Simulation summary

r2SCAN+D3(BJ) run on ordered Sr0.25Ca0.75Se (space group Pm-3m) (remark: doubtful: it includes the strain energy of another functional's geometry) finished: mixing energy relative to SrSe and CaSe in the Fm-3m structure = 22.79 meV per atom
r2SCAN+D3(BJ) run on ordered Sr0.75Ca0.25Se (space group Pm-3m) (remark: doubtful: it includes the strain energy of another functional's geometry) finished: mixing energy relative to SrSe and CaSe in the Fm-3m structure = 20.05 meV per atom